PET-OMat-S+D3(BJ) (machine-learned potential) predicts that CdMnS2 (Cm, No. 8) (+2.4% [100] uniaxial strain) has an energy relative to the unstrained cell of 1.750 meV/atom and a uniaxial stress, positive in tension of 1.066 GPa.
SevenNet-0 (machine-learned potential) predicts that TaNbP2 (Imm2, No. 44) (under biaxial strain of +2.4% in the (010) plane) has an energy relative to the unstrained cell of 13.32 meV/atom and a mean in-plane stress, positive in tension of 5.271 GPa.
WC gives rock-salt LaN (Fm-3m) (+1.5% shear strain between [110] and [001]) an energy relative to the unstrained cell of 0.900 meV/atom and a shear stress of 1.054 GPa.
PET-OMAD-S (machine-learned potential) predicts that Mo3Al (Immm, No. 71) ([010]–[001] shear strain: +1.5%) has an energy relative to the unstrained cell of 0.608 meV/atom and a shear stress of 0.871 GPa.